formula, symmetry, system, method, remark, substitution energy E_sub [eV]
Sc₂Ir₃Ga, P3̄m1, "Zn_{Ga}, 1 of 6 replaced", HSE06 hybrid DFT, -, 0.71
Sc6InGa, P4/mmm, "Sn substituting for Ga, 1 in 4", MS1, doubtful: it includes the strain energy of another functional's geometry, -0.53
Au₃CuSn₄, P3̄m1, "Bi_{Sn} (site 1 of 4), 1 of 24 replaced", r2SCAN meta-GGA, -, 0.33
TaNb₅As₂P₄, P1, "Zr_{Ta}, 1 of 4 replaced", optB88-vdW, doubtful: it includes the strain energy of another functional's geometry, -0.62